Computed values

## Fm-3m Rb2PbCl6(110) on Pnma Sb2Se3(100)
r2SCAN+rVV10 with HSE06 band edges results
valence offset (film less substrate): -1.95 eV
conduction offset (film less substrate): -1.02 eV

## silver/a-HfSiO4 gate stack
r2SCAN results
remark: a learned potential made the glass; this method failed a lab check: effective work function on HfO₂
effective work function: 4.173 eV

## zinc tin phosphide (110) [I-42d]/DyNiSb(110) [F-43m] heterojunction
r2SCAN+rVV10 with HSE06 band edges results
remark: 4f levels left out
valence offset (film less substrate): -0.49 eV
conduction offset (film less substrate): 0.79 eV

## Sc3Si5 on AlGaN2(000-1)
r2SCAN with HSE06 band edges results
remark: this method failed its lab check
electron barrier: 2.16 eV
hole barrier: 2.02 eV

## molybdenum dioxide (101) [P42/mnm] grown on niobium pentoxide (100) [C2/c]
r2SCAN+rVV10 results
remark: this method failed a lab check: work of separation
work of separation: 2.68 J/m²

## AlInAs2(001) [P-4m2] [zincblende (100)]/copper(I) iodide (100) [F-43m] heterojunction, coincidence cell 2
r2SCAN+rVV10 with dielectric-dependent hybrid r2SCAN band edges results
remark: not checked against measurements
valence offset (film less substrate): 0.56 eV
conduction offset (film less substrate): -0.78 eV

## VNi3(112) [I4/mmm] grown on Te3SeO8(001) [P-1]
r2SCAN+rVV10 results
remark: this method failed a lab check: work of separation
work of separation: 2.48 J/m²

## Nb2Se(001) [C2/m] grown on thulium(0001) [P63/mmc]
r2SCAN+rVV10 results
work of separation: 2.34 J/m²
shortest distance across: 2.80 Å
contact potential: 0.27 eV